With LAK ΔSCF on r2SCAN geometries, we obtain for a Ga atom (with a share of the trapped electrons; neighbours O at 1.85, 1.86 and 1.89 Å; nearest metal In at 2.53 Å; 3.61 Å from the defect) at interstitial H (charge -1; as a hydroxyl; nearest metals Ga at 2.5 Å, Ga at 2.7 Å, In at 2.7 Å, In at 2.7 Å and Zn at 2.8 Å) in In-Ga-Zn oxide (amorphous, 1:4:1 metal atomic ratio) (remark: not checked against measurements; a learned potential made the glass; metals trap two of the electrons, and in HSE06 such forms are almost never as stable as charge +1; includes a lasting rearrangement of the glass; without the cell's charged background, about 0.2 eV higher per unit of positive charge) a Ga 2p BE shift vs. mean Ga BE of the defect-free film of -0.34 eV.
With PBEsol ΔSCF on r2SCAN geometries, we obtain for F on N's site next to S on N's site in wurtzite GaN in P63mc (charge +1, atom: Ga with 2 N at 1.96 Å, 1 S at 2.38 Å, 1 F at 2.41 Å and 1 Ga at 2.49 Å, 2.4 Å from the defect) (remark: such values missed their lab check, which had only other elements) a ΔE_B(Ga 2p) relative to the perfect crystal of 0.17 eV.
With LAK ΔSCF on r2SCAN geometries, we obtain for the nearest metal to an H on metal at an O vacancy holding one H (charge -1; with two electrons trapped on metals) in amorphous InGaZnO4 quenched at 3 K/ps (remark: not checked against measurements; a learned potential made the glass; without the cell's charged background, about 0.2 eV higher per unit of positive charge; most sites may ionize in a larger cell; some sites include a lasting rearrangement of the glass; most sites are probably less stable than at charge +1) a Ga 2p binding energy minus its mean value in the defect-free film (averaged over 7 Ga sites) of -0.20 eV, a Ga 2p CLS (min. of 7 Ga sites, site BE minus average Ga BE in the defect-free film) of -0.64 eV and a Ga 2p core-level binding energy shift relative to the Ga average in the defect-free film (maximum over 7 sites where the atom is Ga) of 0.14 eV.
With HSE06 ΔSCF on r2SCAN geometries, we obtain for a Ga atom (neighbours O at 1.88, 1.95, 1.97 and 2.03 Å; H at 1.58 Å; nearest metal Ga at 2.99 Å; 1.58 Å from the defect) at an O vacancy holding two H (charge 0; as two H on metals; the missing O was bonded to 1 In, 2 Ga and 1 Zn; nearest metals Ga at 2.0 Å, Ga at 2.2 Å, In at 2.3 Å, Zn at 2.8 Å and Ga at 3.4 Å) in In-Ga-Zn oxide (amorphous, 2:3:1 metal atomic ratio) (remark: not checked against measurements; a learned potential made the glass) a Ga 2p BE shift vs. mean Ga BE of the defect-free film of -0.33 eV.
With LAK ΔSCF on r2SCAN geometries, we obtain for a Ga atom (neighbours O at 1.82, 1.82 and 1.87 Å; H at 1.66 Å; nearest metal Ga at 3.05 Å; 1.66 Å from the defect) at an O vacancy holding one H (charge +1; as H on metal; the missing O was bonded to 2 Ga and 1 Zn; nearest metals Ga at 1.8 Å, Zn at 2.0 Å, Ga at 2.8 Å, Ga at 3.5 Å and Ga at 3.6 Å) in amorphous Ga-Zn oxide (Ga:Zn = 1:1) (remark: not checked against measurements; a learned potential made the glass; without the cell's charged background, about 0.2 eV higher per unit of positive charge) a Ga 2p BE shift vs. mean Ga BE of the defect-free film of 0.40 eV.
With r2SCAN ΔSCF, we obtain for a Ga atom (neighbours O at 1.83, 1.87, 1.97, 1.99 and 2.03 Å; nearest metal Ga at 2.92 Å; 2.38 Å from the defect) at interstitial H (charge +1; as a hydroxyl; nearest metals Ga at 2.3 Å, Ga at 2.4 Å, Ga at 2.5 Å, Ga at 2.6 Å and Ga at 3.4 Å) in amorphous Ga-Zn-O with Ga:Zn = 5:1 (remark: not checked against measurements; a learned potential made the glass; includes a lasting rearrangement of the glass; without the cell's charged background, about 0.2 eV higher per unit of positive charge) a Ga 2p BE shift vs. mean Ga BE of the defect-free film of 0.18 eV.
Calculations on vanadium substituting for silicon adjacent to gallium substituting for silicon in 4H-CSi in No. 186 (4H polytype, charge 0, on the Si site with 4 C at 1.89 to 1.90 Å and the Si site with 4 C at 1.88 to 1.89 Å, atom: Ga with 4 C at 1.98 to 2.05 Å, part of the defect) with HSE06 ΔSCF on r2SCAN geometries (remark: such values missed their lab check, which had only other elements) yield a ΔE_B(Ga 2p) relative to Ga_Si (q = -1) of 0.61 eV.
Calculations on a gallium vacancy adjacent to nitrogen substituting for phosphorus in zinc-blende GaP (charge -3, atom: Ga with 1 N at 1.91 Å and 3 P at 2.42 Å, 1.9 Å from the defect) with PBEsol ΔSCF on r2SCAN geometries (remark: such values missed their lab check, which had only other elements; one k-point can split like atoms by about 0.3 eV) yield a ΔE_B(Ga 2p) relative to the perfect crystal of -0.85 eV.